First-principles data

1. Y2Be3Si9O24 [P6/m]: r2SCAN meta-GGA calculated minimum direct band gap 5.16 eV
2. Pd3Bi2Se2 [C2/m]: r2SCAN meta-GGA ΔH_f -0.38 eV atom⁻¹
3. KCu3S2 [P-6m2]: HSE06 hybrid DFT net magnetic moment μ 0.00 Bohr magnetons per atom
4. molybdenum sulfide selenide [R3m], temperature: 300, bands: hse06, carriers: holes, doping: 19: strained cells' levels (r²SCAN, without spin-orbit coupling) deformation potential E_def of the valence band 4.2 eV
5. RaHgTeS [Cmc2_1]: G0W0@r²SCAN (with r²SCAN's spin-orbit coupling added) calculated direct QP gap (G₀W₀+SOC) 1.64 eV, calculated ΔE_g (direct minus fundamental, SOC-corrected G0W0) 0.00 eV
6. NbNiSi [Pnma]: r2SCAN meta-GGA net magnetic moment μ 0.00 Bohr magnetons per atom
7. WSi [P2_13]: r2SCAN meta-GGA net magnetic moment μ 0.00 Bohr magnetons per atom
8. RbCdScTe3 [R-3m]: r2SCAN meta-GGA (remark: without LO-TO splitting) ω_max(Γ) 231 cm-1